Simulation summary

Compound	System	Theory	Remark	Result
bond scission of adsorbed AlH(CH3) that gives AlH* and CH3* on the Al-terminated (110) surface of Al3Ta	-	harmonic transition-state theory on optB88-vdW//rev-vdW-DF2	the same calculation in rev-vdW-DF2 missed its lab check on barriers	log10 k_fwd (s⁻¹) at 200 °C 4.0; log10 k_fwd (s⁻¹) at 300 °C 5.4; log10 k_fwd (s⁻¹) at 400 °C 6.4; 300 °C reverse rate constant per site at unit coverages, log10(k/s⁻¹) 10.7
reaction RhCl(CO)2* + Al* → Rh(CO)2* + AlCl* on the Rh(211) surface	-	harmonic transition-state theory on rev-vdW-DF2	this method missed its lab check on barriers; a lower path, on which other bonds change too, may exist	common logarithm of the rate constant of the forward reaction in s⁻¹ per site, at 200 °C and unit coverages 9.8; common logarithm of the rate constant of the forward reaction in s⁻¹ per site, at 300 °C and unit coverages 10.4; common logarithm of the rate constant of the forward reaction in s⁻¹ per site, at 400 °C and unit coverages 10.7; 300 °C reverse rate constant per site at unit coverages, log10(k/s⁻¹) 6.3
the reaction Ti(N(CH3)2)3(Cp)* + H* → Ti(N(CH3)2)2(Cp)* + HN(CH3)2* on Al-terminated γ-TiAl(110)	-	harmonic transition-state theory on r²SCAN+rVV10//rev-vdW-DF2	the same calculation in rev-vdW-DF2 missed its lab check on barriers; only an estimate, as no saddle converged; the slab's lower magnetic state isn't used	common logarithm of the rate constant of the forward reaction in s⁻¹ per site, at 200 °C and unit coverages -2.2; common logarithm of the rate constant of the forward reaction in s⁻¹ per site, at 300 °C and unit coverages 0.2; common logarithm of the rate constant of the forward reaction in s⁻¹ per site, at 400 °C and unit coverages 2.0; 300 °C reverse rate constant per site at unit coverages, log10(k/s⁻¹) -9.0
reaction Ni(dmap)* + H* → Ni* + Hdmap* on Al/Ni-terminated NiAl(110)	Hdmap: 1-dimethylamino-2-propanol, dmap: 1-dimethylamino-2-propoxide	harmonic transition-state theory on RPBE//rev-vdW-DF2	-	common logarithm of the rate constant of the forward reaction in s⁻¹ per site, at 200 °C and unit coverages -6.5; common logarithm of the rate constant of the forward reaction in s⁻¹ per site, at 300 °C and unit coverages -3.1; common logarithm of the rate constant of the forward reaction in s⁻¹ per site, at 400 °C and unit coverages -0.7; 300 °C reverse rate constant per site at unit coverages, log10(k/s⁻¹) 4.7
reaction of adsorbed RuF5 with adsorbed Si(CH3)3 to form adsorbed RuF4 and SiF(CH3)3 on Ru(0001)	-	harmonic transition-state theory on r²SCAN+rVV10//rev-vdW-DF2	the same calculation in rev-vdW-DF2 missed its lab check on barriers; a lower minimum lies just before the saddle; further bonds break past the saddle	common logarithm of the rate constant of the forward reaction in s⁻¹ per site, at 200 °C and unit coverages 6.9; common logarithm of the rate constant of the forward reaction in s⁻¹ per site, at 300 °C and unit coverages 7.9; common logarithm of the rate constant of the forward reaction in s⁻¹ per site, at 400 °C and unit coverages 8.7
the reaction CH3CHNCH3* → CH3CNCH3* + H* on Ni/Si-terminated NiSi(111)	-	harmonic transition-state theory on RPBE//rev-vdW-DF2	-	log10 k_fwd (s⁻¹) at 200 °C 8.7; log10 k_fwd (s⁻¹) at 300 °C 9.6; log10 k_fwd (s⁻¹) at 400 °C 10.2; 300 °C reverse rate constant per site at unit coverages, log10(k/s⁻¹) 5.8; log10 of the reaction probability per incident gas molecule at 300 °C -0.5
the reaction CHNH* → HCN* + H* on Si-terminated TiSi(210) (axes b < c < a)	-	harmonic transition-state theory on RPBE//rev-vdW-DF2	-	log10 k_fwd (s⁻¹) at 200 °C 0.9; log10 k_fwd (s⁻¹) at 300 °C 3.1; log10 k_fwd (s⁻¹) at 400 °C 4.7; 300 °C reverse rate constant per site at unit coverages, log10(k/s⁻¹) 3.9
reaction Mo(CH2CHCHCH2)2* + O* → Mo(CH2CHCHCH2)(CH2CHCCH2)* + OH* on the Mo(110) surface	-	harmonic transition-state theory on r²SCAN+rVV10//rev-vdW-DF2	the same calculation in rev-vdW-DF2 missed its lab check on barriers; the barrier may be far too high, as the path may not begin at the reactant's lowest pose	common logarithm of the rate constant of the forward reaction in s⁻¹ per site, at 200 °C and unit coverages -5.7; common logarithm of the rate constant of the forward reaction in s⁻¹ per site, at 300 °C and unit coverages -2.3; common logarithm of the rate constant of the forward reaction in s⁻¹ per site, at 400 °C and unit coverages 0.0; 300 °C reverse rate constant per site at unit coverages, log10(k/s⁻¹) 4.6
the reaction C2H2* → 2 CH* on Ir(211)	-	harmonic transition-state theory on RPBE//rev-vdW-DF2	-	log10 k_fwd (s⁻¹) at 200 °C 2.3; log10 k_fwd (s⁻¹) at 300 °C 4.2; log10 k_fwd (s⁻¹) at 400 °C 5.6; 300 °C reverse rate constant per site at unit coverages, log10(k/s⁻¹) 0.5; log10 of the reaction probability per incident gas molecule at 300 °C 0.0
Al(N(CH3)2)2Cl → Al(N(CH3)2)Cl + N(CH3)2 (all species adsorbed, CoAl(110), Al/Co termination)	-	harmonic transition-state theory on RPBE//rev-vdW-DF2	the barrier may be far too high, as the path may not begin at the reactant's lowest pose	log10 k_fwd (s⁻¹) at 200 °C 3.8; log10 k_fwd (s⁻¹) at 300 °C 5.3; log10 k_fwd (s⁻¹) at 400 °C 6.3; 300 °C reverse rate constant per site at unit coverages, log10(k/s⁻¹) 5.1; log10 of the reaction probability per incident gas molecule at 300 °C -6.3
decomposition of adsorbed star-like C4 to adsorbed CCC and an adsorbed C atom over Al-terminated RuAl(100)	star-C4: three bare carbon atoms around a fourth	harmonic transition-state theory on r²SCAN+rVV10//rev-vdW-DF2	the same calculation in rev-vdW-DF2 missed its lab check on barriers	log10 k_fwd (s⁻¹) at 200 °C 9.7; log10 k_fwd (s⁻¹) at 300 °C 10.3; log10 k_fwd (s⁻¹) at 400 °C 10.8; 300 °C reverse rate constant per site at unit coverages, log10(k/s⁻¹) 0.1
dissociation of adsorbed AlH2(acac) into adsorbed AlH2 and adsorbed acetylacetonate on the (111) surface of Cu	acac: acetylacetonate	harmonic transition-state theory on optB88-vdW//rev-vdW-DF2	the same calculation in rev-vdW-DF2 missed its lab check on barriers; only an estimate, as no saddle converged; further bonds break past the saddle	log10 k_fwd (s⁻¹) at 200 °C -7.4; log10 k_fwd (s⁻¹) at 300 °C -3.8; log10 k_fwd (s⁻¹) at 400 °C -1.2; 300 °C reverse rate constant per site at unit coverages, log10(k/s⁻¹) 11.7; log10 of the reaction probability per incident gas molecule at 300 °C -9.7
elementary step (CH3)3CNH2* + * → CH3C(CH2)(CH3)NH2* + H* on W(110)	-	harmonic transition-state theory on rev-vdW-DF2	this method missed its lab check on barriers	log10 k_fwd (s⁻¹) at 200 °C 7.3; log10 k_fwd (s⁻¹) at 300 °C 8.1; log10 k_fwd (s⁻¹) at 400 °C 8.7; 300 °C reverse rate constant per site at unit coverages, log10(k/s⁻¹) 2.3; log10 of the reaction probability per incident gas molecule at 300 °C 0.0
the reaction Mo(HBr)(NH2)Br2* → Mo(NH2)Br2* + HBr* on Mo/N-terminated β-Mo2N(001)	-	harmonic transition-state theory on r²SCAN+rVV10//rev-vdW-DF2	the same calculation in rev-vdW-DF2 missed its lab check on barriers	log10 k_fwd (s⁻¹) at 200 °C 8.4; log10 k_fwd (s⁻¹) at 300 °C 9.2; log10 k_fwd (s⁻¹) at 400 °C 9.8; 300 °C reverse rate constant per site at unit coverages, log10(k/s⁻¹) 7.2
the reaction CH3CH* → CH2CH* + H* on Al/Sc-terminated Al3Sc(111)	-	harmonic transition-state theory on optB88-vdW//rev-vdW-DF2	the same calculation in rev-vdW-DF2 missed its lab check on barriers	log10 k_fwd (s⁻¹) at 200 °C 3.0; log10 k_fwd (s⁻¹) at 300 °C 4.7; log10 k_fwd (s⁻¹) at 400 °C 6.0; 300 °C reverse rate constant per site at unit coverages, log10(k/s⁻¹) 8.1
the reaction SiH2Cl2* → SiH2Cl* + Cl* on Si-terminated C54-TiSi2(111) precovered with 8.8 Br per nm²	1.36 nm² cell	harmonic transition-state theory on RPBE//rev-vdW-DF2	the surface itself rearranges; the layer rearranges into a lower form than its reference; the layer has a lower arrangement that the search missed; counts from the reactant's rearranged layer; the top may be too high, as its layer is in a higher form than the reactant's; the search may have missed a lower arrangement of the layer; may include a further rebuilding of the surface; the layer is metastable; only an estimate, as no saddle converged; the reactant is unbound in this method, so this means little	log10 k_fwd (s⁻¹) at 200 °C -30.8; log10 k_fwd (s⁻¹) at 300 °C -23.4; log10 k_fwd (s⁻¹) at 400 °C -18.2
reaction (Cp)* → CHCHCHCHCH* on Si-terminated PtSi(011) (axes b < a < c)	-	harmonic transition-state theory on rev-vdW-DF2	this method missed its lab check on barriers	log10 k_fwd (s⁻¹) at 200 °C -4.5; log10 k_fwd (s⁻¹) at 300 °C -1.2; log10 k_fwd (s⁻¹) at 400 °C 1.1; log10(k_rev/s⁻¹) at 300 °C 0.2
the reaction Ta(CH3O)(NH)* + H* → Ta(NH)* + CH3OH* on N-terminated ε-TaN(10-11)	-	harmonic transition-state theory on optB88-vdW//rev-vdW-DF2	the same calculation in rev-vdW-DF2 missed its lab check on barriers; only an estimate, as no saddle converged	common logarithm of the rate constant of the forward reaction in s⁻¹ per site, at 200 °C and unit coverages -14.3; common logarithm of the rate constant of the forward reaction in s⁻¹ per site, at 300 °C and unit coverages -9.4; common logarithm of the rate constant of the forward reaction in s⁻¹ per site, at 400 °C and unit coverages -5.9; 300 °C reverse rate constant per site at unit coverages, log10(k/s⁻¹) 9.4
reaction CHCHC(CHC)CHCH* + O* → CHCHC(CHC)CHC* + OH* on the Co(0001) surface	-	harmonic transition-state theory on rev-vdW-DF2	this method missed its lab check on barriers	common logarithm of the rate constant of the forward reaction in s⁻¹ per site, at 200 °C and unit coverages 1.0; common logarithm of the rate constant of the forward reaction in s⁻¹ per site, at 300 °C and unit coverages 3.1; common logarithm of the rate constant of the forward reaction in s⁻¹ per site, at 400 °C and unit coverages 4.7; 300 °C reverse rate constant per site at unit coverages, log10(k/s⁻¹) 5.5
the reaction SiBr2CH3* → SiBrCH3* + Br* on Si-terminated Mo3Si(110)	-	harmonic transition-state theory on RPBE//rev-vdW-DF2	-	log10 k_fwd (s⁻¹) at 200 °C 10.5; log10 k_fwd (s⁻¹) at 300 °C 10.9; log10 k_fwd (s⁻¹) at 400 °C 11.2; 300 °C reverse rate constant per site at unit coverages, log10(k/s⁻¹) 10.5
reaction Al(C2H5)* → Al* + C2H5* on Al-terminated θ-CuAl2(001)	-	harmonic transition-state theory on optB88-vdW//rev-vdW-DF2	the same calculation in rev-vdW-DF2 missed its lab check on barriers	log10 k_fwd (s⁻¹) at 200 °C 8.9; log10 k_fwd (s⁻¹) at 300 °C 9.4; log10 k_fwd (s⁻¹) at 400 °C 9.8; 300 °C reverse rate constant per site at unit coverages, log10(k/s⁻¹) 7.5
cleavage of hydrogen from surface-bound CH3CHCHC, with CH2CHCHC and H both staying adsorbed, on NbSi2(10-12) terminated by silicon	-	harmonic transition-state theory on optB88-vdW//rev-vdW-DF2	the same calculation in rev-vdW-DF2 missed its lab check on barriers	log10 k_fwd (s⁻¹) at 200 °C 1.0; log10 k_fwd (s⁻¹) at 300 °C 3.2; log10 k_fwd (s⁻¹) at 400 °C 4.7; 300 °C reverse rate constant per site at unit coverages, log10(k/s⁻¹) 4.5
reaction Rh(acac)(CO)2* + H* → Rh(CO)2* + Hacac* on Si-terminated MnP-type RhSi(011) (axes b < a < c)	Hacac: acetylacetone (enol), acac: acetylacetonate	harmonic transition-state theory on RPBE//rev-vdW-DF2	only an estimate, as no saddle converged	common logarithm of the rate constant of the forward reaction in s⁻¹ per site, at 200 °C and unit coverages 6.9; common logarithm of the rate constant of the forward reaction in s⁻¹ per site, at 300 °C and unit coverages 8.1; common logarithm of the rate constant of the forward reaction in s⁻¹ per site, at 400 °C and unit coverages 8.9; 300 °C reverse rate constant per site at unit coverages, log10(k/s⁻¹) 4.4
cleavage of chlorine from surface-bound AlCl2I, with AlClI and Cl both staying adsorbed, on Al3Ti(110) terminated by aluminum	-	harmonic transition-state theory on rev-vdW-DF2	this method missed its lab check on barriers	log10 k_fwd (s⁻¹) at 200 °C 10.7; log10 k_fwd (s⁻¹) at 300 °C 11.0; log10 k_fwd (s⁻¹) at 400 °C 11.3; 300 °C reverse rate constant per site at unit coverages, log10(k/s⁻¹) 11.9; log10 of the reaction probability per incident gas molecule at 300 °C 0.0
H–I bond cleavage (HI* → H* + I*) on the Si termination of hexagonal MoSi2(10-11)	-	harmonic transition-state theory on r²SCAN+rVV10//rev-vdW-DF2	the same calculation in rev-vdW-DF2 missed its lab check on barriers	log10 k_fwd (s⁻¹) at 200 °C 11.9; log10 k_fwd (s⁻¹) at 300 °C 11.9; log10 k_fwd (s⁻¹) at 400 °C 11.9; log10 of the reaction probability per incident gas molecule at 300 °C -0.3
the reaction SiClF3* → SiClF2* + F* on Co/Si-terminated CoSi(100)	-	harmonic transition-state theory on RPBE//rev-vdW-DF2	only an estimate, as no saddle converged; the reactant is unbound in this method, so this means little	log10 k_fwd (s⁻¹) at 200 °C 3.0; log10 k_fwd (s⁻¹) at 300 °C 4.6; log10 k_fwd (s⁻¹) at 400 °C 5.7
CH2OH* → CH2* + OH* on the Sc/Si-terminated ScSi(010) surface (lattice parameters c < a < b)	-	harmonic transition-state theory on r²SCAN+rVV10//rev-vdW-DF2	the same calculation in rev-vdW-DF2 missed its lab check on barriers	log10 k_fwd (s⁻¹) at 200 °C 6.8; log10 k_fwd (s⁻¹) at 300 °C 8.0; log10 k_fwd (s⁻¹) at 400 °C 8.8
dissociation of adsorbed Ti(NH2) into adsorbed Ti(NH) and H on the N/Ti-terminated TiN(100) surface	-	harmonic transition-state theory on RPBE//rev-vdW-DF2	the barrier may be too low, as DFT didn't follow the whole path	log10 k_fwd (s⁻¹) at 200 °C 5.0; log10 k_fwd (s⁻¹) at 300 °C 6.4; log10 k_fwd (s⁻¹) at 400 °C 7.3; 300 °C reverse rate constant per site at unit coverages, log10(k/s⁻¹) 9.0
the reaction Al(Me-amd)(C2H5)* → Al(Me-amd)* + C2H5* on Al/Ir-terminated IrAl(110)	Me-amd: N,N'-dimethylacetamidinate	harmonic transition-state theory on optB88-vdW//rev-vdW-DF2	the same calculation in rev-vdW-DF2 missed its lab check on barriers; an earlier saddle may be higher	log10 k_fwd (s⁻¹) at 200 °C 10.4; log10 k_fwd (s⁻¹) at 300 °C 11.2; log10 k_fwd (s⁻¹) at 400 °C 11.7; 300 °C reverse rate constant per site at unit coverages, log10(k/s⁻¹) 6.3